DFT results

Calculations on Th4N2Sb2SO in C222 with MACE-MPA-0 (machine-learned potential) yield a shear modulus (Hill average) of 33.96 GPa, a Young's modulus (Hill average) of 89.44 GPa, a Poisson's ratio (Hill average) of 0.317, a longitudinal speed of sound in a polycrystal of 3.709 km/s, a transverse speed of sound in a polycrystal of 1.920 km/s and an elastic Debye temperature of 226.7 K.
With HSE06, we obtain for TiTe3Se in Ama2 a calculated band gap of 0.00 eV.
With MVS, we obtain for RuPdGe2Si2 in R-3m (at the lattice parameters of RuNiGe2Si2) a density of states within about 0.2 eV of the Fermi level of 0.330 states/eV per atom.
With PBEsol, we obtain for rhombohedral lanthanum ferrite a net moment of 0.58 μB/atom. In experiments on LaFeO3 (orthorhombic perovskite, Pnma), the saturation moment per atom is 0.0088 μB (single crystal, in a saturating field, weak ferromagnetic moment of canted antiferromagnet).